GGA-PBE run on tetragonal SiS2(110) slab, 11.4 Å thick film finished: surface formation energy = 0.56 J m⁻²
PET-OMAD-S (machine-learned potential) run on alpha-Ga2O3(0001) slab, 4.5 Å thick film finished: surface formation energy = 1.17 J m⁻²
DFT-LDA run on thortveitite (Sc2Si2O7), (110) surface plane, 15.2 Å thick film (remark: doubtful: it includes the strain energy of another functional's geometry) finished: surface formation energy = 1.22 J m⁻²
rigid-ion Morse (force field) run on perovskite SnSrO3(100) slab [Pnma], 11.6 Å thick film (remark: doubtful) finished: surface formation energy = 1.71 J m⁻²